First-principles data

## molybdenum thermal ALD on Mo(110), precursor MoF₆, second reactant HI, third reactant H₂, doses: 10 Pa for 2 s then 100 Pa for 10 s then 100 Pa for 10 s, with 5 s purges
a mean-field microkinetic model on optB88-vdW//rev-vdW-DF2 (worse than guessing on published processes) results
remark: this model missed its lab check; no growth of Mo, with solid MoI2 favoured; that may be false, as this functional puts deposition too far uphill
net Mo growth per cycle (100 °C): 0.00 atoms/nm²